First-principles data

With PBE, we obtain for La$_2$FeAlO$_6$ [Fm-3m] (remark: not the ground state; doubtful) a density of states within about 0.2 eV of the Fermi level of 0.479 states/eV per atom and a spin polarisation near the Fermi level of -99.99 %.